Calculated properties

Crystal & Symmetry & System & Functional & q$_{Bader}$(Y) for one atom 3.4 Å from the defect center [e] & q$_{Bader}$(Y) for one atom 3.6 Å from the defect center [e] & q$_{Bader}$(O) for one atom 3.6 Å from the defect center [e] & avg. Bader charge (2 Y sites, 3.7 Å from defect center) [e] & q$_{Bader}$(O) for one atom 3.9 Å from the defect center [e] & q$_{Bader}$(O) for one atom 4.1 Å from the defect center [e] \\
\hline
cubic Y2O3 & Ia-3 & Al on Y's site next to N on O's site, charge +3, on the Y site with 6 O at 2.25 to 2.33 Å & r²SCAN & 2.18 & 2.17 & -1.48 & 2.21 & -1.46 & -1.48 \\